compound, space group, system, functional, result, measured
BaCoSi2, -, "(100) film, about 10 Å thick (on the ordered crystal's own axes)", PBEsol, a-axis length 6.367 Å; b 6.393 Å; average distance from each atom to its closest neighbor 2.519 Å; thickness between the outermost atoms 8.541 Å, -
LaCuAl3, Fmm2, -, r²SCAN, a-axis length 6.060 Å; b 6.062 Å; lattice parameter c 10.67 Å; ρ 4.802 g/cm^3; average distance from each atom to its closest neighbor 2.598 Å; average distance between Al and its 4 nearest neighbours 2.612 Å, -
cubic Tl2PdF6, Fm-3m, "Sn_Tl center, 1 in 8", PBEsol, a-axis length 8.541 Å; volume change per atom 0.342 %, -
tetragonal Ag4HfMg5, P4/mmm, -, r²SCAN, a-axis length 3.176 Å; lattice parameter c 18.58 Å; ρ 6.481 g/cm^3; average distance from each atom to its closest neighbor 2.885 Å; shortest nearest-neighbor distance 2.852 Å, -
tetragonal Ni2Pt2GeSi, P4mm, "Co_Ni center, 1 in 8", r²SCAN, a-axis length 3.587 Å; lattice parameter c 6.104 Å; average distance from the dopant site to its 12 nearest neighbors 2.573 Å; volume change per atom -0.130 %, -
Hg3ZrSe2Cl6, P21/c, "Ga substituting for Hg (site 1 of 2), 16.7% Ga", r2SCAN+D3(BJ), a-axis length 6.513 Å; b 7.408 Å; lattice parameter c 13.49 Å; volume change per atom -0.239 %, -
2H-WS2, P63/mmc, "Ag substituting for W, 1 in 8", r2SCAN+D3(BJ), a-axis length 3.214 Å; lattice parameter c 12.33 Å; average distance from the dopant site to its 6 nearest neighbors 2.533 Å; volume change per atom 2.343 %, -
tetragonal RbKCl4F2, P4/mmm, -, HSE06, a-axis length 3.895 Å; lattice parameter c 7.031 Å; ρ 2.369 g/cm^3; average distance from each atom to its closest neighbor 2.321 Å; average distance between Rb and its 4 nearest neighbours 2.754 Å; average distance between K and its 4 nearest neighbours 2.754 Å, -
monoclinic Fe4Cs7F15, P21/c, "Ga_Fe center (site 1 of 2), 1 in 8", r²SCAN, a-axis length 7.897 Å; b 11.04 Å; lattice parameter c 11.62 Å; average distance from the dopant site to its 6 nearest neighbors 1.911 Å; volume change per atom -0.379 %, -
monoclinic Ti2Si3Nb2C7, Cm, -, r²SCAN, a-axis length 5.602 Å; b 3.234 Å; lattice parameter c 19.04 Å, -
BeZnS2, I-42d, -, r²SCAN, a-axis length 5.155 Å; lattice parameter c 10.13 Å, -
rhombohedral AuCsF6, R-3m, -, HSE06, a-axis length 8.180 Å; lattice parameter c 8.182 Å; ρ 4.663 g/cm^3; average distance from each atom to its closest neighbor 2.059 Å; shortest nearest-neighbor distance 1.895 Å, -
zinc-blende ZnO, -, "Hf_Zn center, 1 in 16", r²SCAN, a-axis length 4.612 Å; average distance from the dopant site to its 4 nearest neighbors 1.969 Å; volume change per atom 3.960 %, -
CdPdPt2O6, Cmmm, -, r²SCAN, a-axis length 7.217 Å; b 10.22 Å; lattice parameter c 3.168 Å, -
MgTi2Pt2, P4/mbm, -, r²SCAN, a-axis length 7.418 Å; lattice parameter c 3.064 Å; ρ 10.05 g/cm^3; average distance from each atom to its closest neighbor 2.670 Å; shortest nearest-neighbor distance 2.615 Å, -
monoclinic VTi2Se6, C2/m, -, rVV10, a-axis length 16.23 Å; b 3.516 Å; lattice parameter c 7.493 Å; ρ 5.078 g/cm^3; average distance from each atom to its closest neighbor 2.556 Å; conventional unit-cell parameter β 108.4 degrees, -
BC8 Si, -, -, r²SCAN, a-axis length 6.649 Å, a = 6.636 Å (bc8)
thortveitite (Sc2Si2O7), C2/m, "Sb_Sc center, 12.5% Sb", HSE06, a-axis length 6.567 Å; b 8.548 Å; lattice parameter c 4.672 Å; average distance from the dopant site to its 6 nearest neighbors 2.287 Å; volume change per atom 1.401 %, -
HfNb5C3N3, P3m1, "Pb substituting for Hf, 1 in 4", r²SCAN, a-axis length 3.065 Å; lattice parameter c 16.58 Å; average distance from the dopant site to its 6 nearest neighbors 2.383 Å; volume change per atom 1.019 %, -
orthorhombic AlGa3NAs3, Pmm2, -, r²SCAN, a-axis length 3.778 Å; b 3.840 Å; lattice parameter c 10.54 Å, -
In6Al7, R-3m, -, PBEsol, a-axis length 5.565 Å; lattice parameter c 30.27 Å; ρ 5.386 g/cm^3; average distance from each atom to its closest neighbor 2.922 Å; shortest nearest-neighbor distance 2.773 Å, -
orthorhombic GaY3O, Cmcm, "Si_Ga center, 1 in 6", r²SCAN, a-axis length 3.689 Å; b 12.24 Å; lattice parameter c 9.330 Å; average distance from the dopant site to its 8 nearest neighbors 3.029 Å; volume change per atom -0.506 %, -
Ti2Ge, P31m, "Al substituting for Ge (site 1 of 2), 1 in 9", r²SCAN, a-axis length 6.954 Å; lattice parameter c 3.510 Å; average distance from the dopant site to its 9 nearest neighbors 2.626 Å; volume change per atom 0.544 %, -
HfTi2C, Cmmm, -, r²SCAN, a-axis length 4.616 Å; b 8.761 Å; lattice parameter c 3.088 Å, -
trigonal AuNi3YB, P-31m, "C_B center, 1 in 6", r²SCAN, a-axis length 5.124 Å; lattice parameter c 7.095 Å; average distance from the dopant site to its 6 nearest neighbors 1.955 Å; volume change per atom -0.218 %, -
Pt2Si3, P63/mmc, "Ni substituting for Si (4-fold site), 1 in 18", r²SCAN, a-axis length 3.856 Å; lattice parameter c 12.28 Å; average distance from the dopant site to its 4 nearest neighbors 2.388 Å; volume change per atom -0.564 %, -
orthorhombic ordered InP0.5As0.5, Pca21, -, r²SCAN, a-axis length 7.347 Å; b 7.355 Å; lattice parameter c 7.339 Å; ρ 5.619 g/cm^3; average distance from each atom to its closest neighbor 2.572 Å; shortest nearest-neighbor distance 2.538 Å, -
orthorhombic ordered Hf0.125Ti0.875N, Cmmm, -, r²SCAN, a-axis length 6.055 Å; b 8.547 Å; lattice parameter c 6.051 Å, -
tetragonal FeRuLaP2, I-4m2, -, r²SCAN, a-axis length 3.913 Å; lattice parameter c 11.03 Å, -
K2NiF4-type Ca2SiO4, I4/mmm, "Pb substituting for Si, 1 in 5", HSE06, a-axis length 3.692 Å; lattice parameter c 11.69 Å; average distance from the dopant site to its 6 nearest neighbors 2.054 Å; volume change per atom 7.744 %, -
spinel Mg2GeO4, -, "Au_Ge center, 1 in 8", r²SCAN, a-axis length 8.302 Å; average distance from the dopant site to its 4 nearest neighbors 2.030 Å; volume change per atom 1.986 %, -
hexagonal HfSi2, P6222, -, r²SCAN, a-axis length 4.939 Å; lattice parameter c 6.822 Å; ρ 8.112 g/cm^3; average distance from each atom to its closest neighbor 2.666 Å; shortest nearest-neighbor distance 2.647 Å, HfSi2 (Cmcm): density = 8.02 g/cm³